First-principles data

B3LYP-D4/C-PCM predicts that the second intermediate in the aqueous oxidation of the Ge-Si bond of GeH(SiH3)(OH)-SiH3 (a cluster model of SiGe) by H2O2 with HCl (3 further explicit waters, etchant at 1 mol/L, its parts already together, multistep oxidation; at this point: with the bond broken and nothing in its place) has a r(Ge–Si_leaving) of 4.953 angstrom.

B3LYP-D4/C-PCM gives the transition state in the aqueous oxidation of the Ge-Si bond of GeH(SiH3)(OH)-SiH3 (a cluster model of SiGe) by H2SO5 (3 further explicit waters, etchant at 1 mol/L, its parts already together, one-step oxidation; at this point: Ge-O forms, Si-O forms, Ge-Si breaks, O-O breaks and 3 H transfers) a r(Ge–Si_leaving) of 2.497 angstrom, an unsigned wavenumber of the imaginary mode of 287 1/cm, a Ge···O distance for the bond being formed of 2.580 angstrom and an attack angle relative to the bond to the leaving group of 43 deg.